Simulation summary

Ta2C [P-3m1], dissolved Pt, rich limits set by the pure elements or spontaneous vacancies, ignoring other compounds / PBEsol on r2SCAN geometries (remark: the same calculation in r2SCAN missed its lab check; this route is in doubt) / equilibrium activation energy of diffusion by Ta vacancies, from its most stable site (Ta-rich): 7.47 eV / equilibrium activation energy of diffusion by Ta vacancies, from its most stable site (C-rich): 6.47 eV